## SnSrF₆ (space group R3̄, #148)
SG4 results
lowest optical phonon at the zone centre (negative if imaginary): 22.91 cm⁻¹

## Ga2Y2BN5 (space group Imm2)
PBEsol results
volume: 12 Å³/atom

## BaMg2O3 (space group Immm)
QSGW results
computed smallest direct gap: 6.612 eV

## ordered AlAs₀.₂₅Sb₀.₇₅ (space group Amm2, #38)
PBEsol0 results
computed band gap: 1.8 eV

## Pd₃La₄O₈ (space group I4/mmm, #139), +1.6% biaxial strain in the (001) plane, other dimensions held
r2SCAN results
remark: without LO-TO splitting
highest zone-center phonon: 534 cm-1

## TiZrNSe (space group P6̄m2, #187)
LDA results
computed band gap: 0.0 eV

## La2Co2PbSi (space group P4mm)
PBEsol results
volume: 21 Å³/atom

## NiPdP (space group P6̄2m, #189)
PBEsol results
density of states within about 0.2 eV of the Fermi level: 0.636 states/eV per atom

## YCuSe2 (space group R-3m)
optPBE-vdW results
remark: without LO-TO splitting
highest zone-center phonon: 298 cm-1

## PdSrBr₆ (space group R3̄m, #166)
mBEEF results
formation energy: -1.2 eV/atom

## ZrGaAl2 (space group I4/mmm)
LDA results
remark: without LO-TO splitting
highest zone-center phonon: 301 cm-1

## Sc4InN5 (space group I4/m)
WC results
computed band gap: 0.9 eV